1. zincblende BN, (C_{N} + C_{N}) complex, charge -1, spin 1/2, about C2v symmetry, nucleus: B with 4 N at 1.55 to 1.57 Å, 3.05 Å from the atom with the most spin, mean of 4 alike: HSE06 hybrid DFT quadrupole coupling eQVzz/h of ¹¹B -0.13 MHz, net spin on the atom (in its Voronoi cell) 0.003 electrons, net p spin on the atom (in its PAW sphere) 0.003 electrons